Calculated properties

optB88-vdW run on La2Rh2Zn(001) surface (C2/c), 11.5 Å slab finished: average DOS within approximately ±0.2 eV of the Fermi level = 0.658 states/eV per atom
GGA-PBEsol run on Hf8Al(101) surface (I4/mmm), 7.8 Å slab finished: average DOS within approximately ±0.2 eV of the Fermi level = 1.168 states/eV per atom
GGA-PBEsol run on Zr2In(001) surface (C2/m), 6.9 Å slab finished: average DOS within approximately ±0.2 eV of the Fermi level = 1.135 states/eV per atom
SG4 run on TiAl2 (Pmmn) finished: average DOS within approximately ±0.2 eV of the Fermi level = 0.719 states/eV per atom
GGA-PBEsol run on Au3In4Sb2(010) surface (Immm), 4.7 Å slab (remark: doubtful) finished: average DOS within approximately ±0.2 eV of the Fermi level = 0.398 states/eV per atom
HSE run on VCoGe(100) surface (Pnma), 14.9 Å slab finished: average DOS within approximately ±0.2 eV of the Fermi level = 0.316 states/eV per atom
vdW-DF-C09 run on La4Pd2Sn5(110) surface (C2/m), 12.9 Å slab finished: average DOS within approximately ±0.2 eV of the Fermi level = 0.703 states/eV per atom
HSE run on RbCuTe3 (C2/c) (remark: doubtful) finished: average DOS within approximately ±0.2 eV of the Fermi level = 0.201 states/eV per atom
HSEsol run on MoRh3Zn2 (P4/mmm) finished: average DOS within approximately ±0.2 eV of the Fermi level = 0.448 states/eV per atom
r²SCAN run on α-VIr(100) surface, 11.5 Å slab finished: average DOS within approximately ±0.2 eV of the Fermi level = 1.023 states/eV per atom
r²SCAN run on CeAgAs2(100) surface (P4/nmm), 4.0 Å slab finished: average DOS within approximately ±0.2 eV of the Fermi level = 2.069 states/eV per atom, spin polarisation in the vicinity of the Fermi level = 95.10 %, largest atomic spin magnetic moment = 0.622 μB
BEEF-vdW run on BaIr (P63/mmc), (11-20) surface, 10.5 Å film (remark: doubtful) finished: average DOS within approximately ±0.2 eV of the Fermi level = 0.570 states/eV per atom
rVV10 run on Ca3Cu2O4Br2 (I4/mmm), sheet, 2 layers finished: average DOS within approximately ±0.2 eV of the Fermi level = 0.152 states/eV per atom
HSE run on CuAu5Sn4(110) surface (I4), 17.8 Å slab finished: average DOS within approximately ±0.2 eV of the Fermi level = 0.349 states/eV per atom
r²SCAN+SOC run on Y3GaSi3 (Imm2), (010) surface, 10.4 Å film finished: average DOS within approximately ±0.2 eV of the Fermi level = 0.547 states/eV per atom
r²SCAN run on RbWCl6(11-20) surface (R-3m), 4.7 Å slab finished: average DOS within approximately ±0.2 eV of the Fermi level = 1.648 states/eV per atom